Computed values

1. ordered In0.8Ga0.2As (space group I-4): r2SCAN enthalpy of formation -0.40 eV/atom